First-principles data

Sc2Ti2As3 in I2_13 was studied in r2SCAN, where its ΔHf equals -1.15 eV/atom.
Within r2SCAN+rVV10, chalcopyrite-type LiPN2 is found to have a ΔHf of -1.01 eV/atom.
Pb2SnF6 in C2/c was studied in r2SCAN, where its ΔHf equals -2.44 eV/atom.
Within r2SCANh, Ruddlesden-Popper SrLa2Al2O7 is found to have a ΔHf of -3.54 eV/atom.
Sc6AlSnB2 in Fm-3m was studied in PBE, where its ΔHf equals -0.46 eV/atom.
Na3VNF5 in P1 was studied in r2SCAN+U, where its ΔHf equals -2.66 eV/atom.
Within r2SCAN+rVV10, CsBa(CO3)F in P-6m2 is found to have a ΔHf of -2.62 eV/atom.
Within r2SCAN+rVV10, Tl2HfI6 in P2_1/c is found to have a ΔHf of -0.93 eV/atom.
Within r2SCAN+U, CdVO3 in Pnma is found to have a ΔHf of -2.06 eV/atom.
Within r2SCAN+rVV10, Mg2ThTe4 in I422 is found to have a ΔHf of -1.02 eV/atom.
Within r2SCAN, Mg2Ag5Ga3 in I4/m is found to have a ΔHf of -0.06 eV/atom.
Ba2BiO2(AsO4) in Amm2 was studied in HSE06, where its ΔHf equals -1.97 eV/atom.
Experimentally, Cs2ZrCl6 (Fm-3m) has a formation enthalpy of -2.294 eV/atom (298 K). Within r2SCAN, vacancy-ordered double perovskite cesium hexachlorozirconate is found to have a ΔHf of -2.33 eV/atom.
wurtzite-stannite Cu2MgSiSe4 was studied in r2SCAN+rVV10, where its ΔHf equals -0.63 eV/atom.
Within r2SCAN+rVV10, LiSr2AuP2 in Pmma is found to have a ΔHf of -1.09 eV/atom.
Within PBE, MgCrAs2 in I-42d is found to have a ΔHf of -0.03 eV/atom.
Within r2SCAN, sulvanite Cu3NbS4 in P-43m is found to have a ΔHf of -0.71 eV/atom.
Within r2SCAN, NiMn(BO3)2 in R-3 is found to have a ΔHf of -2.13 eV/atom.
Within r2SCAN, RbBaF3 in R-3 is found to have a ΔHf of -3.57 eV/atom.
Within PBE, LaIr in Pm-3m is found to have a ΔHf of -0.55 eV/atom.
Within PBE, Na2CaBr4 in Cmmm is found to have a ΔHf of -1.79 eV/atom.
In the lab, GeSe (Pnma) shows a formation enthalpy of -50.3 kJ/mol (298.15 K, fluorine combustion calorimetry). Within rev-vdW-DF2, α-GeSe in Pnma is found to have a ΔHf of -0.25 eV/atom.
Within r2SCAN, BaSrMn3As4 in Amm2 is found to have a ΔHf of -0.97 eV/atom.
Within r2SCAN, lithium orthoniobate in I-42m is found to have a ΔHf of -2.58 eV/atom.